HSE06-D3(BJ)//r²SCAN+rVV10 run on amorphous Si3N4 surface with 4.3 NH2 nm⁻² and 4.3 NH nm⁻², HCOOH adsorbed, surface cell area 1.16 nm² (remark: not checked against measurements; one patch of a glass that a learned potential made; the slab has a lower form) finished: molecular adsorption energy (negative if bound) = -1.04 eV
optB88-vdW//r²SCAN+rVV10 run on Mo (110), bare, tetrakis(dimethylamido)hafnium adsorbed on a full inhibitor layer of 3-hexyne (bound by hexyne → C6H9* + ½ H2; 3.3 per nm²), less one molecule per cell,, surface cell area 1.54 nm² (remark: not checked against measurements) finished: molecular adsorption energy (negative if bound) = -1.04 eV
HSE06-D3(BJ)//r²SCAN+rVV10 run on SiOCH, modeled as methylated amorphous SiO2 with 2.8 Si-CH3 and 1.4 OH per nm², tricarbonyl(trimethylenemethane)ruthenium adsorbed on a full inhibitor layer of benzoic acid (bound by PhCOOH + OH* → C7H5O2* + H2O; 0.7 per nm²), surface cell area 1.45 nm² (remark: not checked against measurements; one patch of a glass that a learned potential made; the slab may have a lower form) finished: molecular adsorption energy (negative if bound) = -0.68 eV
HSE06-D3(BJ)//r²SCAN+rVV10 run on amorphous HfO2 with 6.7 OH per 100 Å² of surface, HfCl4 adsorbed on a full inhibitor layer of pyrrole (bound by pyrrole + OH* → C4H4N* + H2O; 3.3 per nm²), surface cell area 1.19 nm² (remark: not checked against measurements; one patch of a glass that a learned potential made) finished: molecular adsorption energy (negative if bound) = -1.09 eV
r²SCAN+rVV10 run on bare Cu(111), RuO4 adsorbed on a full inhibitor layer of ethanethiol (bound by EtSH → C2H5S* + ½ H2; 6.1 per nm²), 1.48 nm² cell (remark: not checked against measurements; the adsorbed precursor is ionized, so this holds only at about one per cell) finished: molecular adsorption energy (negative if bound) = -1.06 eV
r²SCAN+rVV10 run on Ru (0001), bare, tetrakis(dimethylamido)hafnium adsorbed on a full inhibitor layer of 3-hexyne (bound by hexyne → C6H9* + ½ H2; 3.2 per nm²), surface cell area 1.57 nm² (remark: not checked against measurements) finished: molecular adsorption energy (negative if bound) = -0.88 eV
ωB97M-V//r²SCAN+rVV10 run on a-WO3 with 4.1 OH/nm² (W native oxide model), MoO2Cl2 adsorbed on a full inhibitor layer of (dimethylamino)trimethylsilane (bound by SiMe3(NMe2) + H* → SiC3H9* + C2H7N; 2.7 per nm²), less one molecule per cell,, surface cell area 1.46 nm² (remark: not checked against measurements; one patch of a glass that a learned potential made) finished: molecular adsorption energy (negative if bound) = -0.81 eV
optB88-vdW//r²SCAN+rVV10 run on W (110), bare, tetrakis(dimethylamido)hafnium adsorbed on a full inhibitor layer of HCOOH (bound by HCOOH → CHO2* + ½ H2; 7.4 per nm²), surface cell area 1.48 nm² (remark: not checked against measurements) finished: molecular adsorption energy (negative if bound) = -1.29 eV
optB88-vdW//r²SCAN+rVV10 run on amorphous TiO2 with 4.1 OH per 100 Å² of surface, MoOCl4 adsorbed, surface cell area 1.46 nm² (remark: not checked against measurements; one patch of a glass that a learned potential made) finished: molecular adsorption energy (negative if bound) = -1.18 eV
optB88-vdW//r²SCAN+rVV10 run on bare Co(0001), H2 adsorbed on a full inhibitor layer of bis(dimethylamino)dimethylsilane (bound by SiMe2(NMe2)2 → SiC6H17N2* + ½ H2; 0.7 per nm²), 1.47 nm² cell (remark: r2SCAN+rVV10 missed its lab check on layers' densities and losses; includes a rearrangement of the surface) finished: molecular adsorption energy (negative if bound) = -0.06 eV
rev-vdW-DF2//r²SCAN+rVV10 run on hydroxylated ZrO2(-111) in the monoclinic phase, with 4.5 bridging OH/nm², HfCl4 adsorbed on a full inhibitor layer of butanal (bound by butanal + H* → C4H9O*; 3.0 per nm²), less one molecule per cell,, surface cell area 1.33 nm² (remark: not checked against measurements; includes a rearrangement of the surface) finished: molecular adsorption energy (negative if bound) = -2.46 eV
optB88-vdW//r²SCAN+rVV10 run on bare TiN(100), bis(ethylcyclopentadienyl)ruthenium adsorbed on a full inhibitor layer of CF3COOH (bound by CF3COOH → C2O2F3* + ½ H2; 5.6 per nm²), less one molecule per cell,, 1.78 nm² cell (remark: not checked against measurements) finished: molecular adsorption energy (negative if bound) = -0.89 eV
rev-vdW-DF2//r²SCAN+rVV10 run on amorphous Al2O3 with 7.2 OH per 100 Å² of surface, tricarbonyl(cycloheptatriene)molybdenum adsorbed on a full inhibitor layer of (dimethylamino)trimethylsilane (bound by SiMe3(NMe2) + H* → SiC3H9* + C2H7N; 2.7 per nm²), surface cell area 1.11 nm² (remark: not checked against measurements; one patch of a glass that a learned potential made; the slab has a lower form) finished: molecular adsorption energy (negative if bound) = -0.71 eV
rev-vdW-DF2//r²SCAN+rVV10 run on Pt (111), bare, H2 adsorbed on a full inhibitor layer of (dimethylamino)trimethylsilane (bound by SiMe3(NMe2) → SiC5H14N* + ½ H2; 1.8 per nm²), surface cell area 1.67 nm² (remark: r2SCAN+rVV10 missed its lab check on layers' densities and losses) finished: molecular adsorption energy (negative if bound) = -0.04 eV
HSE06-D3(BJ)//r²SCAN+rVV10 run on amorphous Ta2O5 with 4.7 OH per 100 Å² of surface, tricarbonyl(trimethylenemethane)ruthenium adsorbed on a full inhibitor layer of butanethiol (bound by BuSH + OH* → C4H9S* + H2O; 3.1 per nm²), less one molecule per cell,, surface cell area 1.27 nm² (remark: not checked against measurements; one patch of a glass that a learned potential made; the slab has a lower form) finished: molecular adsorption energy (negative if bound) = -1.09 eV
ωB97M-V//r²SCAN+rVV10 run on AlN(0001) with a mixed 3:1 NH2:NH3 termination, one group on every top Al atom, tetrakis(tert-butoxo)hafnium adsorbed, surface cell area 1.00 nm² (remark: not checked against measurements; crowded by its periodic images; the polar slab has an unscreened field) finished: molecular adsorption energy (negative if bound) = -1.26 eV
r²SCAN+rVV10 run on clean silicon (100) surface with p(2×2) ordering of buckled dimers, SiH4 adsorbed, surface cell area 1.18 nm² finished: molecular adsorption energy (negative if bound) = -0.43 eV
ωB97M-V//r²SCAN+rVV10 run on OH-terminated a-MoO3 (4.1 OH/nm²) as a model for molybdenum native oxide, Hf(NO3)4 adsorbed, surface cell area 1.46 nm² (remark: not checked against measurements; one patch of a glass that a learned potential made) finished: molecular adsorption energy (negative if bound) = -1.11 eV